DFT results

| Crystal | Case | Theory | Remark | Log10 of the desorption rate constant in s⁻¹ (200 °C) | Log10 of the desorption rate constant in s⁻¹ (300 °C) | Log10 of the desorption rate constant in s⁻¹ (400 °C) |
|---|---|---|---|---|---|---|
| adsorbed cyclo[CH(SiI3)CHCHCHCH] on TiSi2(131) in the C54 structure with Si/Ti termination (lattice axes ordered a < b < c) | - | detailed balance with unit sticking on r²SCAN+rVV10//rev-vdW-DF2 | the same calculation in rev-vdW-DF2 missed its lab check on binding energies; some starts fell apart, so it may be short-lived | -4.8 | -0.6 | 2.3 |
| Al(acac)(CH3)2 adsorbed on Mo(111) | acac: acetylacetonate | detailed balance with unit sticking on RPBE//rev-vdW-DF2 | the same calculation in rev-vdW-DF2 missed its lab check on binding energies | 7.8 | 10.0 | 11.5 |
| CH3CCH/Rh(100) | - | detailed balance with unit sticking on optB88-vdW//rev-vdW-DF2 | the same calculation in rev-vdW-DF2 missed its lab check on binding energies | -16.0 | -10.2 | -6.2 |
| AlI3 adsorbed on Al/Cu-terminated η2-CuAl (001) (b < c < a axis convention) | - | detailed balance with unit sticking on rev-vdW-DF2 | this method missed its lab check on binding energies | -8.8 | -4.3 | -1.2 |
| Sc(Me-amd)3 adsorbed on Al/Sc-terminated Al3Sc(111) | Me-amd: N,N'-dimethylacetamidinate | detailed balance with unit sticking on rev-vdW-DF2 | this method missed its lab check on binding energies | -4.5 | 0.2 | 3.4 |
| AlH(CH3)F adsorbed on the Al/Ru-terminated RuAl(110) surface | - | detailed balance with unit sticking on RPBE//rev-vdW-DF2 | the same calculation in rev-vdW-DF2 missed its lab check on binding energies; some starts fell apart, so it may be short-lived | -4.1 | -0.4 | 2.2 |
| CH3CH2CH2N(CH3)CH3 adsorbed on the Al-terminated Ni2Al3(10-11) surface | - | detailed balance with unit sticking on optB88-vdW//rev-vdW-DF2 | the same calculation in rev-vdW-DF2 missed its lab check on binding energies | 5.7 | 7.7 | 9.1 |
| AlF adsorbed on Al-terminated NiAl(100) | - | detailed balance with unit sticking on rev-vdW-DF2 | this method missed its lab check on binding energies | -9.4 | -5.1 | -2.0 |
| SiH3N(CH3)2* on NiSi(010) (Ni/Si termination, cell with b < a < c) | - | detailed balance with unit sticking on r²SCAN+rVV10//rev-vdW-DF2 | the same calculation in rev-vdW-DF2 missed its lab check on binding energies; some starts fell apart, so it may be short-lived | -2.5 | 1.3 | 3.9 |
| Pt(CH3)2(CO)2/Pt(111) | - | detailed balance with unit sticking on rev-vdW-DF2 | this method missed its lab check on binding energies | -10.2 | -5.3 | -1.9 |
| Co(CO)3(NO) adsorbed on the Co/Si-terminated CoSi2(110) surface | - | detailed balance with unit sticking on rev-vdW-DF2 | this method missed its lab check on binding energies; a bond is so stretched that an adsorbate may be little more than its pieces; a ligand is bound by another atom than usual | -6.1 | -1.7 | 1.3 |
| ZnCl2/W(110) | - | detailed balance with unit sticking on optB88-vdW//rev-vdW-DF2 | the same calculation in rev-vdW-DF2 missed its lab check on binding energies; some starts fell apart, so it may be short-lived | -7.9 | -3.9 | -1.2 |